First-principles data

compound, space group, case, functional, remark, result
amorphous Ru60Al15O25 (a-Ru60Al15O25), -, melt-and-quench method, r2SCAN on PBEsol geometries, "its elements have begun to separate, so it may depend on the cell's size; a learned potential made the glass", approximate relative weight of Ru states in the projected DOS at E_F 98 %; approximate relative weight of Al states in the projected DOS at E_F 0.0 %; approximate relative weight of O states in the projected DOS at E_F 2 %
NiSi, Pnma, "randomly placed Zr atoms on Si sites, 12.0 per 100 lattice sites, or 24% of the Si sites", r2SCAN on PBEsol geometries, "the lattice partly rebuilt itself on relaxing; a cell changed shape, which a film might not allow; not fully relaxed", rough proportion of the projected density of states (PDOS) at the Fermi energy due to nickel 73 %; rough proportion of the projected density of states (PDOS) at the Fermi energy due to silicon 10 %; rough proportion of the projected density of states (PDOS) at the Fermi energy due to zirconium 18 %
Al3Sc, "Pm-3m, cubic", "random distribution of Ge on the Al sublattice, 8% of Al sites, equivalent to 5.8 per 100 total lattice sites", r2SCAN on PBEsol geometries, -, rough proportion of the projected density of states (PDOS) at the Fermi energy due to scandium 64 %; rough proportion of the projected density of states (PDOS) at the Fermi energy due to aluminum 29 %; rough proportion of the projected density of states (PDOS) at the Fermi energy due to germanium 7 %
CuAl2, "I4/mcm, tetragonal", "random distribution of Zr on the Al sublattice, 4% of Al sites, equivalent to 2.9 per 100 total lattice sites", r2SCAN on PBEsol geometries, many defects may have changed form on relaxing, rough proportion of the projected density of states (PDOS) at the Fermi energy due to copper 50 %; rough proportion of the projected density of states (PDOS) at the Fermi energy due to aluminum 38 %; rough proportion of the projected density of states (PDOS) at the Fermi energy due to zirconium 12 %